First-principles data

RhAg₅Ir₈ (Amm2) by LDA (remark: doubtful: it includes the strain energy of another functional's geometry) -> formation energy referenced to the I4/mmm phases of Ir₄Rh₃ and Ir₄Ag₃ 64.97 meV per atom